{"formula": "beta-silicon nitride", "case": "Se at the N position, on the N site with 3 Si neighbours at a mean 1.73 Å, net spin 1 μB at charge 0 and 0 μB at charge -1", "xc": "hybrid DFT (HSE06)", "remark": "one charge is never the lowest (negative U); from an extrapolated curve; such barriers missed their lab check, and real ones can be far lower", "classical capture barrier from the configuration-coordinate curves (hole capture at charge -1) [eV]": 1.39}
{"formula": "monoclinic HfO2", "sg": "P21/c", "case": "Pd on Hf's site, net spin 0 μB at charge -2 and 1 μB at charge -3", "xc": "HISS", "remark": "such barriers missed their lab check, and real ones can be far lower", "classical capture barrier from the configuration-coordinate curves (electron capture at charge -2) [eV]": 0.00, "Marcus capture barrier (electron capture at charge -2) [eV]": 0.00}